{"compound": "In5N2Sb3", "space_group": "Imm2", "method": "PET-OMat-S (machine-learned potential)", "remark": "doubtful: it relaxed to a cell whose proportions differ from the given one's by over 8%; without LO-TO splitting", "highest zone-center phonon frequency [cm-1]": 521}
{"compound": "Hf3ZrO8", "space_group": "I-42m", "system": "-1% biaxial strain in the (001) plane", "method": "r2SCAN", "remark": "without LO-TO splitting", "highest zone-center phonon frequency [cm-1]": 735}
{"compound": "Co2NiPd", "space_group": "P4/nmm, tetragonal", "method": "PBEsol", "net magnetic moment [μB/atom]": 1.10}
{"compound": "GaAl3SbAs3", "space_group": "P3m1", "system": "+2.4% biaxial strain in the (0001) plane", "method": "MACE-MPA-0 (machine-learned potential)", "volume [Å³/atom]": 25.8}
{"compound": "KFeO3", "space_group": "R-3, rhombohedral", "method": "HSE12", "calculated smallest direct gap [eV]": 2.642, "largest spin moment on one atom [μB]": 3.052}
{"compound": "Ni2Te3", "space_group": "R-3m, rhombohedral", "system": "under an applied pressure of 4.5 GPa", "method": "r²SCAN+rVV10", "lattice constant a [Å]": 3.793, "lattice constant c [Å]": 48.35, "density [g/cm³]": 8.274, "mean distance to the nearest neighbour [Å]": 2.507, "mean distance from the Te site to its 3 nearest neighbours [Å]": 2.520, "expt.": "NiTe1.5 (alloy) at ambient pressure: density 7.87 g/cm³ (powder, X-ray density)"}
{"compound": "Ba4Pd", "space_group": "Pm-3m", "method": "PBEsol", "Poisson's ratio (Hill average)": 0.252, "longitudinal speed of sound in a polycrystal [km/s]": 2.558, "transverse speed of sound in a polycrystal [km/s]": 1.473, "elastic Debye temperature [K]": 132.8}
{"compound": "Ca2Au4GaGe3", "space_group": "P-4m2, tetragonal", "system": "under an applied pressure of 8 GPa", "method": "PBEsol+SOC", "remark": "doubtful: the average over energy may be far from the value at the Fermi level itself, and can even change the other way", "density of states within about 0.2 eV of the Fermi level [states/eV per atom]": 0.365}
{"compound": "ordered Mg0.5Zn0.5InSn", "space_group": "Ibam, orthorhombic", "method": "r²SCAN+D3(BJ)", "volume [Å³/atom]": 24.0}
{"compound": "Mg4RuCu3", "space_group": "P4/mmm, tetragonal", "method": "r2SCAN", "density of states within about 0.2 eV of the Fermi level [states/eV per atom]": 0.559}
{"compound": "rock-salt TaC", "space_group": "Fm-3m", "system": "-2.4% biaxial strain in the (111) plane", "method": "HSE12", "density of states within about 0.2 eV of the Fermi level [states/eV per atom]": 0.232, "mean Fermi velocity [10⁵ m/s]": 12.67, "energy relative to the unstrained cell [meV/atom]": 29.12, "mean in-plane stress, positive in tension [GPa]": -18.33}
{"compound": "Na3BiSe4", "space_group": "C2/m, monoclinic", "system": "in the unit cell of Ag3BiSe4", "method": "PBEsol", "mean distance to the nearest neighbour [Å]": 2.731, "mean distance from the Na site to its first shell of neighbours [Å]": 2.802}
{"compound": "HfZr2PtAu2Al3", "space_group": "Amm2, orthorhombic", "system": "(001) plane strained biaxially by -3%", "method": "optB88-vdW", "volume [Å³/atom]": 17.8}
{"compound": "D019 Ti3Sn", "method": "r2SCAN", "volume [Å³/atom]": 17.9}
{"compound": "PbCdSTe", "space_group": "R3m, rhombohedral", "system": "(0001) plane strained biaxially by -1.5%", "method": "LAK", "calculated band gap [eV]": 0.48}
{"compound": "Zr3S4Te2", "space_group": "P3m1, trigonal", "system": "under an applied pressure of 3 GPa", "method": "r2SCAN", "density of states within about 0.2 eV of the Fermi level [states/eV per atom]": 0.225}